Relaxed structures from a DFT study of interstitial O near the interface of amorphous La2O3 on amorphous SiO2

They can include metastable forms and reference structures, such as a clean host or a free molecule. Learned potentials proposed many of the starting structures, and made any amorphous part.

A periodic cell (La36O125Si35, charge -1, net moment 1 μB), relaxed in r2SCAN:
196
Lattice="11 0 0 0 11 0 0 0 26.0342" pbc="T T T"
Si 1.377 3.897 0.07
La 4.924 10.441 0.12
O 5.727 8.082 0.286
O 1.032 8.206 0.357
La 1.342 0.877 0.479
O 7.417 10.833 0.624
O 9.986 0.421 0.837
La 8.751 2.99 0.806
O 2.742 3.342 0.828
O 0.14 3.29 0.92
La 10.362 6.452 0.918
O 3.034 10.5 1.126
La 2.857 6.997 1.414
O 6.098 3.217 1.532
O 8.811 4.963 2.211
La 7.269 8.944 2.462
O 5.394 10.523 2.467
O 0.953 6.106 2.585
O 9.556 8.284 2.562
La 6.47 5.275 2.758
O 1.293 0.917 2.933
O 8.625 2.019 2.861
O 4.115 5.656 2.923
La 10.073 0.013 3.318
La 2.696 3.753 3.354
O 2.845 8.291 3.395
La 6.386 1.492 3.46
La 3.13 10.631 3.52
O 6.439 7.423 3.987
O 4.057 2.101 4.073
La 0.197 7.532 4.231
La 9.578 3.861 4.305
O 7.928 10.241 4.334
O 6.939 3.977 4.513
O 0.948 3.614 4.886
O 0.412 9.789 4.938
La 4.072 7.089 4.955
O 10.075 1.573 5.072
O 3.557 4.84 5.565
O 9.996 5.825 5.594
O 6.338 1.363 5.816
La 1.188 1.459 5.902
O 1.846 7.314 6.035
La 7.484 8.517 6.045
O 2.982 10.735 6.145
La 5.33 3.473 6.192
La 8.494 1.008 6.59
La 1.428 5.094 6.764
O 5.339 8.208 6.753
La 1.386 9.319 7.095
O 8.809 3.189 7.44
O 7.363 10.254 7.631
La 4.961 10.613 7.608
O 10.773 0.129 7.686
O 9.021 7.978 7.736
O 1.466 2.811 7.76
La 8.805 5.654 7.772
O 6.265 4.961 7.956
O 4.991 2.024 8.267
O 10.921 5.279 8.587
O 3.136 9.146 8.63
O 2.889 5.426 8.793
La 4.686 6.911 9.05
La 7.023 3.008 9.176
La 9.38 9.818 9.186
La 10.554 2.879 9.27
La 3.161 3.003 9.397
O 5.037 9.346 9.743
O 8.772 1.35 9.837
O 8.617 4.571 10.05
La 1.135 6.086 10.462
O 0.222 8.71 10.461
O 1.161 3.715 10.729
O 2.554 1.178 10.758
La 2.594 9.779 10.945
O 6.035 6.651 11.06
O 3.114 7.274 11.086
O 8.509 9.752 11.343
O 6.612 2.882 11.46
O 4.094 3.901 11.521
La 6.283 9.014 11.794
La 7.88 5.336 12.06
La 8.366 1.165 12.196
Si 5.349 3.286 12.383
La 2.106 2.526 12.623
O 10.697 6.308 12.615
O 4.31 10.048 12.584
O 6.389 0.252 12.723
La 10.19 8.778 12.691
La 4.171 6.178 12.815
O 0.06 1.576 13.017
O 1.363 9.708 13.063
O 4.659 2.027 13.156
O 8.791 3.449 13.236
O 5.856 4.531 13.287
O 1.918 5.032 13.294
O 8.157 7.546 13.39
Si 4.841 0.354 13.491
Si 0.549 5.683 13.854
O 5.663 7.658 13.915
O 9.487 10.782 13.938
O 3.119 0.492 14.125
Si 10.578 0.873 14.402
Si 2.014 10.345 14.4
Si 7.106 7.74 14.618
Si 9.397 3.573 14.714
O 10.642 4.644 14.734
O 0.956 6.958 14.871
O 5.463 0.167 15.024
O 0.808 0.139 15.207
O 9.912 2.124 15.271
O 2.575 9.046 15.261
O 7.308 9.207 15.296
O 3.485 6.451 15.456
O 8.197 4.12 15.703
Si 2.227 7.536 15.697
O 7.393 6.645 15.799
Si 6.521 10.446 15.967
O 5.579 4.838 16.255
Si 7.19 5.17 16.407
O 7.643 0.475 16.578
Si 4.169 5.51 16.642
O 3.043 4.401 17.035
O 5.652 9.86 17.206
O 2.047 7.557 17.316
O 0.955 2.854 17.735
Si 8.21 1.109 17.939
O 4.388 6.512 17.9
O 9.824 1.313 18.03
O 7.553 5.129 18.007
Si 2.362 3.503 18.196
O 7.502 2.536 18.252
Si 3.213 7.499 18.449
O 3.428 2.344 18.563
Si 10.703 2.496 18.707
Si 5.191 9.77 18.72
O 3.825 8.928 18.821
O 9.725 3.785 18.889
Si 8.102 3.897 18.901
O 7.842 0.154 19.177
O 4.875 0.24 19.343
O 1.949 4.373 19.516
O 6.396 9.038 19.56
Si 3.785 1.335 19.775
O 2.607 6.875 19.785
Si 7.629 9.917 20.147
O 0.28 2.087 20.178
O 2.444 0.579 20.27
O 7.62 4.032 20.444
O 9.056 9.176 20.364
Si 2.461 5.485 20.568
O 4.393 2.254 20.972
Si 1.097 1.006 21.073
O 3.885 4.919 21.096
O 0.112 10.746 21.209
O 0.338 8.148 21.274
Si 10.299 9.377 21.405
O 7.067 10.477 21.557
O 1.49 5.867 21.822
Si 4.393 3.598 21.865
Si 7.446 3.794 22.023
O 2.9 8.033 22.236
Si 1.37 7.433 22.301
O 5.871 3.883 22.421
O 1.607 1.589 22.5
O 7.965 2.32 22.504
O 8.18 4.962 22.848
O 9.634 9.419 22.866
O 4.815 9.668 22.944
Si 6.353 10.159 22.94
O 3.465 3.379 23.176
Si 3.927 8.383 23.418
O 7.197 9.04 23.748
O 6.327 0.557 23.77
Si 2.44 2.215 23.752
O 4.952 7.21 23.83
O 0.893 7.751 23.808
Si 7.558 1.648 23.936
O 9.008 7.121 24.022
Si 8.773 8.699 23.994
Si 8.344 5.657 24.299
O 8.803 0.821 24.587
O 1.345 2.991 24.685
O 3.364 1.347 24.754
O 3.112 8.754 24.789
O 0.973 10.343 24.761
O 7.056 2.761 24.952
O 6.903 5.949 25.023
Si 1.401 8.842 24.967
O 9.265 4.898 25.334
Si 5.553 6.819 25.313
O 9.164 9.279 25.451
La 4.881 3.464 25.705
O 1.392 5.472 25.924
Si 8.846 10.824 25.919
O 4.57 5.754 26.016

A periodic cell (La36O125Si35), relaxed in r2SCAN:
196
Lattice="11 0 0 0 11 0 0 0 26.0342" pbc="T T T"
O 4.529 5.795 0.022
Si 1.339 3.912 0.099
La 4.888 10.463 0.066
O 5.721 8.106 0.289
O 0.896 8.217 0.345
La 1.313 0.868 0.476
O 7.383 10.856 0.572
O 9.941 0.473 0.816
La 8.688 3.006 0.791
O 0.09 3.309 0.936
O 2.709 3.37 0.857
La 10.297 6.462 0.933
O 2.997 10.431 1.082
La 2.775 7.074 1.393
O 6.036 3.291 1.561
O 8.741 5.006 2.19
O 5.362 10.59 2.438
La 7.231 9.028 2.486
O 0.853 6.12 2.624
O 9.528 8.376 2.645
La 6.412 5.364 2.79
O 1.231 0.883 2.907
O 8.54 2.04 2.859
O 4.072 5.801 2.929
La 10.017 0.045 3.28
La 2.708 3.894 3.327
La 6.286 1.592 3.44
O 2.618 8.312 3.4
La 3.122 10.623 3.471
O 6.369 7.527 4.02
O 3.909 2.167 4.14
La 9.612 3.95 4.221
La 0.207 7.609 4.274
O 7.891 10.297 4.389
O 6.874 4.033 4.519
O 0.982 3.678 4.859
O 10.103 1.692 5.006
La 3.987 7.257 4.994
O 0.338 9.921 5.032
O 3.588 4.997 5.578
O 9.972 5.83 5.604
La 1.22 1.52 5.704
O 6.229 1.428 5.776
O 3.201 10.341 5.9
La 7.441 8.49 6.077
La 5.294 3.533 6.227
O 1.806 7.411 6.208
La 8.401 1.018 6.405
La 1.501 5.091 6.801
O 5.302 8.119 6.886
La 1.394 9.547 7.081
O 8.72 3.126 7.513
O 1.536 2.733 7.63
O 7.392 10.284 7.595
La 4.917 10.574 7.631
O 10.599 0.379 7.708
La 8.853 5.627 7.801
O 8.953 7.947 7.779
O 6.312 5 7.975
O 5.062 2.048 8.302
O 10.954 5.11 8.61
O 2.747 10.826 8.642
O 2.929 5.24 8.811
La 10.531 2.641 9.033
La 4.801 6.67 8.989
La 9.372 9.871 9.095
La 7.003 3.04 9.254
La 3.074 2.386 9.392
O 4.919 9.122 9.735
O 8.741 1.357 9.969
O 8.557 4.63 10.113
O 0.318 8.956 10.363
La 1.282 5.721 10.458
O 1.143 3.355 10.709
La 2.607 9.717 10.705
O 6.074 6.52 11.046
O 3.104 7.187 11.006
O 2.774 1.02 11.279
O 8.511 9.713 11.25
La 6.377 8.836 11.522
O 6.558 2.76 11.575
O 4.025 3.784 11.571
La 7.968 5.309 12.128
La 8.325 1.102 12.179
O 5.951 0.017 12.376
Si 5.311 3.302 12.444
O 10.647 6.333 12.602
La 10.282 8.823 12.596
La 1.98 2.502 12.665
La 4.182 6.178 12.755
O 10.86 1.135 12.873
O 1.638 9.538 13.008
O 1.878 5.048 13.105
O 8.877 3.298 13.223
O 5.859 4.581 13.268
O 8.148 7.637 13.299
O 4.696 2.136 13.453
Si 5.158 0.575 13.646
Si 0.549 5.681 13.783
O 5.643 7.806 13.769
O 8.96 10.475 13.902
O 3.811 10.751 13.996
Si 2.336 10.156 14.301
Si 10.874 0.795 14.441
Si 7.081 7.765 14.523
O 10.727 4.559 14.642
Si 9.501 3.473 14.684
O 10.154 10.331 14.755
O 1.444 0.454 14.874
O 6.236 0.546 14.866
O 1.004 6.864 14.861
O 10.171 2.056 15.224
O 3.551 6.368 15.411
O 2.555 8.947 15.376
O 7.366 6.504 15.539
O 7.229 9.078 15.477
O 8.305 4.021 15.666
Si 2.261 7.401 15.723
Si 6.757 10.52 16.001
O 5.647 4.71 16.207
Si 7.251 5.092 16.302
Si 4.249 5.409 16.59
O 7.934 0.259 16.839
O 3.11 4.306 16.947
O 5.469 10.314 16.969
O 2.105 7.358 17.338
O 0.992 2.878 17.763
O 7.637 5.156 17.898
O 4.482 6.403 17.851
Si 8.332 1.131 18.126
O 9.939 1.332 18.2
O 7.609 2.581 18.18
Si 2.402 3.542 18.186
Si 3.345 7.436 18.399
O 3.939 8.91 18.545
Si 5.197 9.903 18.491
O 3.435 2.392 18.652
Si 10.78 2.578 18.803
O 9.781 3.857 18.915
Si 8.157 3.957 18.86
O 6.551 9.199 19.086
O 4.828 0.228 19.349
O 1.978 4.554 19.389
O 7.873 0.413 19.493
Si 3.759 1.326 19.825
O 2.854 6.96 19.837
Si 7.608 9.943 20.068
O 2.408 0.566 20.289
O 0.382 2.237 20.277
O 9.052 9.231 20.276
O 7.623 4.094 20.387
Si 2.505 5.556 20.54
O 4.377 2.192 21.05
Si 1.096 1.046 21.125
O 3.841 4.856 21.109
O 0.345 8.256 21.227
O 0.024 10.852 21.219
Si 10.258 9.444 21.362
O 6.806 10.1 21.453
O 1.474 5.956 21.736
Si 4.39 3.568 21.893
Si 7.454 3.85 21.974
Si 1.337 7.503 22.267
O 2.868 8.099 22.27
O 5.88 3.897 22.375
O 8.007 2.394 22.472
O 1.645 1.569 22.556
O 8.151 5.032 22.813
O 9.538 9.416 22.798
Si 6.286 10.11 22.944
O 3.496 3.375 23.235
O 4.733 9.711 23.167
Si 3.862 8.371 23.496
O 6.36 0.591 23.587
Si 2.454 2.22 23.803
O 4.912 7.202 23.846
O 0.811 7.772 23.769
O 7.157 9.067 23.816
Si 7.553 1.683 23.873
Si 8.739 8.722 23.991
O 8.965 7.145 24.067
Si 8.302 5.673 24.293
O 8.789 0.863 24.551
O 1.344 3.002 24.713
O 0.96 10.351 24.738
O 3.37 1.356 24.817
O 6.994 2.742 24.924
O 3.02 8.651 24.866
O 6.852 5.931 25.021
Si 1.313 8.833 24.961
O 9.22 4.892 25.317
Si 5.525 6.835 25.333
O 9.183 9.332 25.418
La 4.854 3.518 25.71
Si 8.819 10.865 25.881
O 1.347 5.491 25.958

A periodic cell (La36O125Si35, charge +1, net moment 1 μB), relaxed in r2SCAN:
196
Lattice="11 0 0 0 11 0 0 0 26.0342" pbc="T T T"
La 4.92 10.423 0.037
Si 1.395 3.889 0.13
O 4.611 5.763 0.051
O 5.802 8.077 0.284
O 0.964 8.179 0.389
La 1.382 0.844 0.493
O 7.45 10.872 0.62
La 8.763 2.991 0.696
O 10.023 0.44 0.796
O 2.764 3.35 0.893
La 10.349 6.425 0.886
O 0.142 3.326 0.989
O 3.051 10.431 1.093
La 2.825 6.97 1.401
O 6.095 3.221 1.538
O 8.757 5.011 2.13
La 7.269 8.927 2.405
O 5.42 10.51 2.392
O 0.884 5.998 2.635
O 9.558 8.333 2.626
O 8.683 2.043 2.761
La 6.482 5.247 2.826
O 1.356 0.877 3.001
O 4.109 5.675 2.954
La 6.472 1.475 3.272
La 10.071 10.998 3.271
La 2.776 3.773 3.371
O 2.68 8.247 3.405
La 3.211 10.559 3.492
O 6.412 7.462 4.009
La 9.777 3.905 4.084
O 4.217 2.142 4.227
La 0.212 7.537 4.239
O 7.886 10.382 4.265
O 7.027 3.853 4.537
O 1.074 3.556 4.879
O 10.065 1.665 4.999
La 4.021 7.161 4.98
O 0.205 9.81 5.051
O 5.882 1.165 5.622
O 3.625 4.894 5.593
O 10.09 5.733 5.581
La 1.149 1.392 5.856
O 2.97 10.491 5.893
La 7.397 8.625 6.023
La 5.358 3.528 6.205
O 1.855 7.333 6.177
La 8.366 1.136 6.383
La 1.478 5.037 6.787
O 5.242 8.231 6.82
La 1.268 9.375 7.088
O 8.62 3.152 7.533
O 7.349 10.41 7.535
O 10.426 0.473 7.644
La 4.771 10.584 7.623
O 1.488 2.729 7.725
La 8.829 5.663 7.724
O 8.922 8.01 7.672
O 6.277 5.06 7.949
O 5.05 2.098 8.237
O 10.917 5.176 8.573
O 2.6 10.515 8.582
O 2.911 5.213 8.851
La 4.766 6.737 9.013
La 10.479 2.725 9.103
La 9.287 9.929 9.083
La 6.966 3.111 9.294
La 3.111 2.725 9.417
O 4.919 9.152 9.74
O 8.702 1.417 9.996
O 8.547 4.685 10.09
O 0.244 8.932 10.34
La 1.176 5.855 10.468
O 1.089 3.492 10.721
La 2.553 9.759 10.717
O 6.026 6.554 11.031
O 3.053 7.236 10.983
O 2.711 1.147 11.136
O 8.457 9.753 11.233
O 6.535 2.831 11.605
O 4.013 3.856 11.595
La 6.332 8.882 11.556
La 7.938 5.353 12.133
La 8.285 1.15 12.204
O 5.931 0.08 12.386
Si 5.289 3.361 12.482
La 1.937 2.536 12.636
O 10.619 6.375 12.611
La 10.222 8.858 12.597
La 4.129 6.22 12.768
O 10.836 1.173 12.868
O 1.562 9.578 13.007
O 1.849 5.095 13.104
O 8.863 3.353 13.212
O 5.829 4.644 13.298
O 8.101 7.66 13.293
O 4.657 2.183 13.461
Si 5.115 0.617 13.651
Si 0.525 5.723 13.796
O 5.602 7.827 13.775
O 8.916 10.519 13.894
O 3.744 10.795 13.912
Si 2.287 10.186 14.292
Si 10.844 0.832 14.439
Si 7.042 7.784 14.531
O 10.702 4.601 14.65
Si 9.476 3.516 14.683
O 10.11 10.371 14.744
O 1.407 0.481 14.88
O 6.152 0.562 14.898
O 0.984 6.905 14.87
O 10.138 2.093 15.214
O 2.553 8.976 15.35
O 3.526 6.392 15.421
O 7.338 6.53 15.548
O 7.199 9.108 15.459
O 8.271 4.05 15.654
Si 2.246 7.438 15.732
Si 6.71 10.532 16.016
O 5.621 4.736 16.221
Si 7.225 5.116 16.312
Si 4.224 5.435 16.606
O 7.898 0.271 16.835
O 3.087 4.335 16.968
O 5.439 10.289 16.993
O 2.093 7.419 17.344
O 0.99 2.883 17.774
O 7.626 5.164 17.902
O 4.458 6.434 17.862
Si 8.325 1.135 18.119
O 9.932 1.339 18.175
O 7.598 2.583 18.173
Si 2.403 3.537 18.199
Si 3.32 7.46 18.422
Si 5.197 9.902 18.528
O 3.449 2.384 18.629
O 3.93 8.922 18.619
Si 10.77 2.577 18.803
O 9.77 3.854 18.92
Si 8.146 3.956 18.856
O 6.56 9.199 19.103
O 4.852 0.242 19.374
O 1.994 4.513 19.437
O 7.894 0.409 19.492
Si 3.773 1.341 19.823
O 2.802 6.952 19.84
Si 7.629 9.943 20.072
O 2.423 0.586 20.295
O 0.363 2.224 20.28
O 9.07 9.226 20.293
O 7.6 4.078 20.382
Si 2.503 5.548 20.564
O 4.378 2.226 21.043
Si 1.105 1.049 21.125
O 3.862 4.895 21.145
O 0.055 10.838 21.226
O 0.356 8.239 21.269
Si 10.278 9.438 21.375
O 6.834 10.109 21.463
O 1.474 5.933 21.769
Si 4.399 3.588 21.903
Si 7.458 3.826 21.966
Si 1.348 7.479 22.299
O 2.887 8.059 22.298
O 5.892 3.889 22.405
O 8.007 2.361 22.453
O 1.647 1.573 22.565
O 8.188 5 22.792
O 9.563 9.434 22.817
Si 6.308 10.083 22.947
O 3.504 3.376 23.248
O 4.759 9.672 23.179
Si 3.897 8.326 23.509
O 6.379 0.556 23.619
Si 2.472 2.208 23.805
O 0.841 7.75 23.812
O 7.18 9.038 23.818
Si 7.575 1.655 23.86
O 4.951 7.161 23.86
O 9.006 7.133 24.041
Si 8.765 8.709 23.989
Si 8.356 5.655 24.258
O 8.815 0.854 24.561
O 3.402 1.343 24.813
O 1.374 2.965 24.757
O 1.018 10.32 24.786
O 7.03 2.732 24.903
O 3.073 8.609 24.895
O 6.917 5.897 25.013
Si 1.368 8.8 24.999
O 9.301 4.879 25.267
Si 5.593 6.801 25.335
O 9.193 9.306 25.431
La 4.899 3.491 25.676
Si 8.87 10.85 25.888
O 1.418 5.464 25.952

A periodic cell (La36O125Si35, charge -2), relaxed in r2SCAN:
196
Lattice="11 0 0 0 11 0 0 0 26.0342" pbc="T T T"
Si 1.349 3.829 0.13
La 4.882 10.404 0.052
O 0.944 8.098 0.165
O 5.631 8.032 0.258
La 1.296 0.755 0.422
O 7.386 10.738 0.52
O 9.936 0.372 0.836
La 8.687 2.928 0.828
O 0.103 3.177 0.932
O 2.727 3.303 0.881
La 10.297 6.425 0.926
O 2.984 10.323 1.042
La 2.778 7.049 1.392
O 6.104 3.288 1.548
O 8.791 4.948 2.224
O 5.36 10.582 2.409
La 7.226 8.995 2.503
O 0.88 6.125 2.609
O 9.502 8.284 2.569
O 1.238 0.815 2.824
La 6.476 5.327 2.828
O 8.574 2.009 2.895
O 4.107 5.736 2.888
La 10.04 0.035 3.343
La 2.715 3.834 3.376
O 2.698 8.294 3.408
La 6.317 1.531 3.507
La 3.095 10.638 3.488
O 4.013 2.143 4.039
O 6.382 7.494 4.052
La 9.625 3.899 4.284
La 0.179 7.568 4.277
O 7.843 10.289 4.349
O 6.957 4.04 4.565
O 1.001 3.621 4.943
La 4.005 7.179 4.978
O 0.276 9.813 4.984
O 10.105 1.645 5.078
O 3.583 4.925 5.564
O 10.001 5.811 5.625
O 6.276 1.453 5.83
O 2.974 10.678 5.927
La 1.183 1.508 5.984
O 1.822 7.37 6.139
La 7.385 8.613 6.133
La 5.346 3.565 6.276
La 8.464 1.084 6.578
La 1.465 5.122 6.847
O 5.206 8.262 6.846
La 1.327 9.451 7.132
O 8.742 3.189 7.558
O 10.578 0.165 7.691
O 7.357 10.357 7.671
La 4.839 10.688 7.688
O 1.413 2.83 7.85
La 8.808 5.677 7.801
O 8.902 8.007 7.791
O 6.309 5.026 8.004
O 4.972 2.136 8.311
O 10.919 5.348 8.633
O 2.707 10.431 8.67
O 2.948 5.418 8.813
La 4.823 6.91 9.088
La 9.328 9.878 9.224
La 6.981 3.054 9.297
La 10.509 2.992 9.41
La 3.11 2.943 9.54
O 5.104 9.323 9.739
O 8.739 1.435 10.019
O 8.612 4.531 10.124
La 1.257 6.236 10.467
O 0.192 8.821 10.474
O 1.169 3.84 10.779
O 6.342 6.797 10.899
La 2.818 10.01 10.899
O 3.242 7.45 10.966
O 2.577 1.411 11.189
O 8.484 9.935 11.483
O 6.399 2.558 11.566
O 4.041 3.928 11.657
La 6.338 8.985 11.65
La 8.002 5.551 12.101
La 8.367 1.277 12.245
O 10.455 6.427 12.39
O 4.875 10.735 12.353
Si 5.321 3.351 12.495
O 10.749 1.873 12.721
La 10.316 8.928 12.71
La 1.98 2.945 12.785
O 1.775 5.512 12.919
La 4.122 6.334 13.048
O 1.555 9.982 13.031
O 6.02 4.652 13.128
O 8.627 3.551 13.296
O 4.652 2.188 13.503
Si 0.396 5.939 13.624
O 8.355 7.649 13.56
Si 4.791 0.564 13.713
O 5.84 7.875 13.811
O 9.705 10.904 13.999
Si 10.642 1.184 14.197
O 10.783 4.652 14.413
Si 1.991 10.565 14.463
O 3.536 0.057 14.604
O 6.203 0.345 14.55
O 3.125 7.756 14.553
O 1.176 0.975 14.723
Si 9.451 3.719 14.655
O 0.538 7.212 14.673
Si 7.193 7.817 14.674
O 3.715 4.788 14.786
O 9.972 2.285 15.207
Si 1.843 7.924 15.436
O 7.418 9.198 15.526
O 1.503 9.523 15.61
O 8.545 4.375 15.814
O 7.222 6.637 15.804
Si 6.754 10.606 15.896
Si 4.337 4.833 16.228
O 5.91 4.375 16.316
Si 7.307 5.175 16.47
O 7.861 0.553 16.603
O 4.381 6.28 17.017
O 1.986 7.364 16.977
O 5.545 10.418 16.96
O 3.396 3.906 17.179
O 0.967 2.791 17.704
Si 3.355 7.209 17.829
Si 8.28 1.18 18.016
O 7.709 5.238 18.071
O 4.046 8.638 18.143
O 9.885 1.294 18.154
O 7.611 2.634 18.248
Si 2.448 3.197 18.216
Si 5.207 9.709 18.367
O 3.225 1.841 18.617
Si 10.787 2.488 18.769
Si 8.22 3.975 18.936
O 9.838 3.793 18.986
O 6.564 9.016 18.993
O 7.772 0.284 19.256
O 3.025 6.594 19.296
O 4.73 10.845 19.437
O 2.09 4.149 19.493
Si 3.692 0.986 19.885
Si 7.621 9.834 19.915
O 9.097 9.18 20.129
O 0.425 2.041 20.201
Si 2.68 5.403 20.309
O 2.393 0.265 20.529
O 7.697 4.089 20.465
O 4.342 2.049 20.946
O 4.016 4.79 21.009
O 0.441 8.238 21.042
Si 1.054 0.914 21.182
Si 10.261 9.325 21.267
O 10.911 10.793 21.316
O 1.647 5.958 21.448
O 6.925 10.021 21.357
Si 4.403 3.432 21.792
Si 7.471 3.784 22.019
Si 1.467 7.467 22.042
O 3 8.06 22.061
O 5.891 3.656 22.351
O 8.131 2.381 22.523
O 1.546 1.538 22.59
O 9.536 9.097 22.679
Si 6.364 10.062 22.835
O 8.045 5.013 22.881
O 4.805 9.68 23.002
O 3.459 3.305 23.109
Si 3.939 8.344 23.337
O 6.441 0.542 23.469
O 0.935 7.689 23.556
O 4.979 7.179 23.749
Si 2.449 2.184 23.773
O 7.184 9.022 23.765
Si 7.598 1.627 23.872
Si 8.744 8.616 23.968
O 8.917 7.051 24.221
Si 8.229 5.586 24.379
O 8.828 0.812 24.56
O 0.961 10.26 24.627
O 1.379 2.97 24.719
O 3.07 8.643 24.683
O 3.387 1.319 24.772
Si 1.363 8.744 24.795
O 6.978 2.637 24.936
O 6.773 5.825 25.102
Si 5.444 6.777 25.283
O 9.242 9.291 25.34
O 9.166 4.785 25.361
La 4.857 3.478 25.744
O 4.37 5.757 25.905
Si 8.836 10.785 25.866
O 1.312 5.404 25.998

A periodic cell (La36O125Si35, charge -2), relaxed in r2SCAN:
196
Lattice="11 0 0 0 11 0 0 0 26.0342" pbc="T T T"
Si 1.374 3.908 0.042
O 4.589 5.767 0.027
La 4.826 10.483 0.134
O 5.679 8.118 0.272
O 0.907 8.2 0.358
La 1.255 0.91 0.529
O 7.346 10.862 0.544
O 0.093 3.336 0.845
O 9.897 0.475 0.875
La 8.689 3.024 0.864
O 2.697 3.33 0.851
La 10.304 6.385 0.898
O 2.922 10.518 1.131
La 2.808 7.044 1.41
O 6.111 3.261 1.508
O 8.752 4.936 2.231
O 9.358 8.085 2.414
O 5.314 10.625 2.429
La 7.178 8.982 2.466
O 0.929 6.128 2.575
La 6.401 5.386 2.703
O 8.53 2.06 2.932
O 4.015 5.64 2.909
O 1.2 1.006 2.968
O 2.978 8.361 3.31
La 9.959 0.094 3.389
La 6.26 1.6 3.423
La 2.513 3.82 3.395
La 3.049 10.668 3.535
O 6.309 7.473 3.979
O 3.949 2.191 4.122
La 10.892 7.418 4.188
O 7.899 10.101 4.362
O 6.741 4.102 4.45
La 9.26 3.812 4.585
O 0.27 9.683 4.74
La 3.971 7.096 4.928
O 0.748 3.716 4.975
O 9.939 1.547 5.198
O 3.446 4.849 5.567
O 9.546 6.002 5.609
O 6.431 1.566 5.691
La 1.107 1.5 5.928
O 1.672 7.231 5.867
La 7.404 8.452 6.07
O 2.84 10.698 6.056
La 5.225 3.489 6.167
La 8.325 0.967 6.796
La 1.442 5.099 6.849
O 5.18 8.108 6.826
La 1.167 9.246 6.913
O 8.677 3.376 7.293
O 7.03 10.17 7.444
O 10.754 0.234 7.67
O 1.474 2.812 7.777
O 9.149 8.18 7.832
La 4.741 10.397 7.75
La 8.802 5.813 7.887
O 6.208 5.149 7.973
O 4.921 2.101 8.234
O 2.751 9.112 8.499
O 10.92 5.41 8.631
O 2.874 5.34 8.865
La 4.712 6.833 9.007
La 10.425 2.795 9.117
La 6.847 3.199 9.198
La 9.706 9.905 9.348
O 8.264 1.325 9.396
La 3.123 2.933 9.502
O 5.074 9.214 9.87
O 8.672 4.518 10.116
La 1.138 5.981 10.559
O 10.572 1.156 10.746
O 1.072 3.593 10.704
O 0.299 8.647 10.658
La 2.622 9.547 10.716
O 2.641 0.972 10.786
O 6.239 6.549 11.022
O 3.182 7.207 11.102
O 4.32 3.931 11.445
O 8.632 9.768 11.451
O 6.741 2.851 11.572
La 6.476 8.822 11.603
La 8.449 1.143 11.85
La 8.078 5.276 12.139
La 1.159 1.851 12.213
Si 5.466 3.348 12.433
O 6.045 0.01 12.461
La 4.211 6.095 12.793
O 10.59 6.274 12.751
La 10.311 8.88 12.958
O 1.681 9.725 13.012
O 1.937 5.171 13.13
O 10.35 0.516 13.243
O 9.157 3.214 13.186
O 6.011 4.598 13.318
O 4.825 2.186 13.387
O 8.186 7.631 13.358
Si 5.224 0.641 13.672
O 5.66 7.765 13.828
Si 0.593 5.637 13.865
O 3.842 10.869 14.052
Si 2.361 10.269 14.354
Si 7.101 7.766 14.554
Si 9.607 3.386 14.717
Si 10.709 0.464 14.832
O 10.846 4.471 14.761
O 1.416 0.519 14.901
O 0.994 6.877 14.936
O 6.246 0.628 14.956
O 2.589 8.98 15.347
O 7.311 9.183 15.346
O 10.266 10.016 15.269
O 10.13 1.957 15.368
O 3.567 6.407 15.444
O 8.322 4.042 15.56
O 7.394 6.569 15.64
Si 2.273 7.45 15.736
Si 6.749 10.526 16.013
O 5.674 4.74 16.217
Si 7.294 5.092 16.272
Si 4.276 5.445 16.602
O 7.885 0.215 16.944
O 5.45 10.169 16.925
O 3.137 4.35 16.986
O 2.144 7.43 17.36
O 1.035 2.845 17.772
O 7.708 5.121 17.867
O 4.516 6.433 17.873
Si 8.357 1.105 18.182
O 9.968 1.29 18.237
O 7.651 2.562 18.197
Si 2.426 3.549 18.191
Si 3.368 7.449 18.43
Si 5.234 9.88 18.482
O 3.481 2.415 18.649
O 3.973 8.909 18.663
Si 10.824 2.54 18.808
O 9.835 3.825 18.919
Si 8.212 3.941 18.85
O 6.613 9.212 19.054
O 4.9 0.256 19.273
O 1.969 4.533 19.412
O 7.919 0.427 19.581
Si 3.819 1.325 19.791
O 2.858 6.933 19.85
Si 7.638 9.931 20.084
O 2.475 0.546 20.25
O 0.433 2.198 20.281
O 9.081 9.213 20.276
O 7.678 4.105 20.373
Si 2.516 5.533 20.558
O 4.444 2.167 21.027
Si 1.165 1.001 21.105
O 3.857 4.82 21.102
O 0.342 8.204 21.239
O 0.101 10.799 21.189
Si 10.287 9.42 21.362
O 6.794 10.019 21.444
O 1.515 5.943 21.775
Si 4.435 3.539 21.88
Si 7.501 3.868 21.963
O 5.922 3.902 22.334
Si 1.355 7.497 22.293
O 2.87 8.132 22.274
O 1.72 1.503 22.536
O 8.071 2.429 22.478
O 8.169 5.085 22.773
O 9.556 9.442 22.791
Si 6.309 10.102 22.95
O 3.553 3.318 23.218
O 4.753 9.725 23.177
O 6.42 0.603 23.522
Si 3.859 8.403 23.51
Si 2.505 2.168 23.796
O 4.875 7.201 23.843
O 0.828 7.79 23.784
O 7.18 9.054 23.813
Si 7.587 1.706 23.872
Si 8.769 8.74 23.996
O 9.023 7.164 24.055
Si 8.32 5.703 24.266
O 8.81 0.889 24.572
O 1.391 2.976 24.664
O 3.411 1.317 24.819
O 0.94 10.366 24.769
O 6.987 2.761 24.896
O 3.022 8.701 24.875
O 6.88 6.007 24.974
Si 1.311 8.853 24.995
O 9.2 4.875 25.278
Si 5.526 6.844 25.319
O 9.197 9.366 25.412
La 4.851 3.479 25.746
O 1.413 5.476 25.868
Si 8.8 10.883 25.901
